Simulation summary

At the HSE06 level, a complex of Au at a substitutional site and the F interstitial (Au<sub>Si</sub>–F<sub>i</sub>) in diamond cubic elemental silicon (charge +1, spin 1/2, about Cs symmetry, nucleus: F with 1 Si at 1.62 Å, part of the defect, 3.19 Å from the atom with the most spin) shows a net unpaired spin inside the atomic Voronoi polyhedron of 0.014 electrons and a local p-channel spin population (PAW-sphere projection) of 0.003 electrons. According to DD-PBE0 on HSE06 geometries, a complex of a substitutional C impurity at the O site and a substitutional C impurity at the O site (C<sub>O</sub>–C<sub>O</sub>) in baddeleyite-type hafnium dioxide (charge -1, spin 1/2, on the O site with 4 Hf at a mean 2.20 Å and the O site with 3 Hf at a mean 2.08 Å, about C1 symmetry, nucleus: Hf with 6 O at 2.02 to 2.51 Å and 1 C at 2.23 Å, 2.23 Å from the atom with the most spin) has a net unpaired spin inside the atomic Voronoi polyhedron of 0.072 electrons. At the DD-PBE0 on HSE06 geometries level, a complex of antisite C on the Si sublattice and the Si vacancy (C<sub>Si</sub>–V<sub>Si</sub>) in 4H-carborundum (4H polytype, charge -1, spin 3/2, on the hexagonal site of Si and the quasi-cubic site of Si, about Cs symmetry, nucleus: Si with 4 C at 1.87 to 1.92 Å, 1.88 Å from the atom with the most spin, mean of 2 alike) shows a net unpaired spin inside the atomic Voronoi polyhedron of 0.008 electrons. At the r²SCAN on HSE06 geometries level, a complex of a substitutional C impurity at the Si site and a substitutional P impurity at the Si site (C<sub>Si</sub>–P<sub>Si</sub>) in beta-trisilicon tetranitride (charge 0, spin 1/2, about C1 symmetry, nucleus: P with 4 N at 1.54 to 1.69 Å, part of the defect, 3.36 Å from the atom with the most spin) shows a net unpaired spin inside the atomic Voronoi polyhedron of 0.005 electrons. At the HSE06 level, Tc on Si's site in alpha-quartz SiO2 in P3221 (charge +2, spin 1/2, about C2 symmetry, nucleus: Si with 4 O at 1.58 to 1.73 Å, 3.26 Å from the atom with the most spin, mean of 2 alike) shows a net unpaired spin inside the atomic Voronoi polyhedron of 0.004 electrons, a s-orbital spin population in the atom's PAW sphere of 0.001 electrons, a local p-channel spin population (PAW-sphere projection) of 0.003 electrons and an integrated d spin density inside the atomic PAW sphere of 0.001 electrons.